DFT results

MACE-MPA-0 (machine-learned potential) run on CoNi₄Si₁₀ in R-3m, No. 166 finished: bulk modulus K = 174 GPa